Simulation summary

With DFT-PBE, we obtain for TiPtSi₂ (space group No. 31) a density of states within about 0.4 eV of the Fermi level of 0.398 states/eV per atom. With PBE+D3(BJ), we obtain for TaSnS4 (space group P2/m) a density of states within about 0.4 eV of the Fermi level of 0.318 states/eV per atom. Calculations on ordered TaMo₀.₅W₀.₅N₂ (space group No. 187) (1/1 superlattice) with DFT-r2SCAN yield a density of states within about 0.4 eV of the Fermi level of 0.413 states/eV per atom. Calculations on PdPtNi₂Ge₄ (space group No. 6) (2/2 superlattice) with DFT-PBEsol yield a density of states within about 0.4 eV of the Fermi level of 0.315 states/eV per atom. With DFT-PBEsol, we obtain for NbWAl₁₀ (space group No. 150) (2/2 superlattice) (remark: doubtful) a density of states within about 0.4 eV of the Fermi level of 0.309 states/eV per atom. Calculations on AlFe2 (space group Fd-3m) with LDA (VWN) yield a density of states within about 0.4 eV of the Fermi level of 1.070 states/eV per atom, a spin polarisation near the Fermi level of 12.37 % and a largest spin moment on one atom of 1.376 μB. Calculations on LaCo2Ge2 (space group I4/mmm) with LDA+SOC yield a density of states within about 0.4 eV of the Fermi level of 0.887 states/eV per atom. With DFT-PBEsol, we obtain for HfZrCN (space group Pm) (2 + 2 superlattice) a density of states within about 0.4 eV of the Fermi level of 0.248 states/eV per atom. Calculations on Pd (space group Fm-3m) with revPBE (remark: doubtful) yield a density of states within about 0.4 eV of the Fermi level of 1.607 states/eV per atom. With DFT-PBE, we obtain for ordered Hf₀.₂₅Zr₀.₂₅Ti₀.₅N (space group No. 8) (1/1 superlattice) a density of states within about 0.4 eV of the Fermi level of 0.400 states/eV per atom. With TPSS, we obtain for Mo₂NiAg (space group No. 25) a density of states within about 0.4 eV of the Fermi level of 0.816 states/eV per atom. Calculations on La₂MnCoGe₂ (space group No. 115) with DFT-PBE (remark: doubtful: the average over energy may be far from the value at the Fermi level itself, and can even change the other way) yield a density of states within about 0.4 eV of the Fermi level of 0.858 states/eV per atom and a spin polarisation near the Fermi level of -24.46 %. With DFT-PBEsol, we obtain for Pd₂NiPtGe₄ (space group No. 6) (2/2 superlattice) a density of states within about 0.4 eV of the Fermi level of 0.285 states/eV per atom. Calculations on GaSbAl₂N₂As₂ (space group No. 156) (2/2 superlattice) with SCAN yield a density of states within about 0.4 eV of the Fermi level of 0.099 states/eV per atom. Calculations on IrNi₃ (space group No. 166) with r2SCAN+rVV10 yield a density of states within about 0.4 eV of the Fermi level of 1.159 states/eV per atom, a spin polarisation near the Fermi level of -55.94 % and a largest spin moment on one atom of 0.923 μB. Calculations on NbWS₄ (space group No. 187) with PBE+D3(BJ) (remark: doubtful) yield a density of states within about 0.4 eV of the Fermi level of 0.359 states/eV per atom. Calculations on Sc2In (space group P63/mmc) with DFT-PBEsol (remark: doubtful) yield a density of states within about 0.4 eV of the Fermi level of 1.133 states/eV per atom. Calculations on hexagonal close-packed Cd with DFT (LDA) yield a density of states within about 0.4 eV of the Fermi level of 0.220 states/eV per atom. Calculations on ordered W₀.₅Mo₀.₅Ni₃ (space group No. 187) with DFT-r2SCAN yield a density of states within about 0.4 eV of the Fermi level of 0.905 states/eV per atom. With DFT-PBE, we obtain for BaCaZrNbO₆ (space group No. 8) (1/1 superlattice) (remark: doubtful) a density of states within about 0.4 eV of the Fermi level of 0.212 states/eV per atom. Calculations on FeCoPdNi (space group No. 47) with DFT-PBE yield a density of states within about 0.4 eV of the Fermi level of 0.767 states/eV per atom, a spin polarisation near the Fermi level of -59.01 % and a largest spin moment on one atom of 2.899 μB. Calculations on LiB (space group No. 194) with DFT-r2SCAN yield a density of states within about 0.4 eV of the Fermi level of 0.122 states/eV per atom. Calculations on Li₂VSeS (space group No. 35) (2/2 superlattice) with DFT-PBE yield a density of states within about 0.4 eV of the Fermi level of 0.490 states/eV per atom, a spin polarisation near the Fermi level of 58.36 % and a largest spin moment on one atom of 2.352 μB. With DFT-r2SCAN, we obtain for V₂NbCN₂ (space group No. 38) a density of states within about 0.4 eV of the Fermi level of 0.352 states/eV per atom.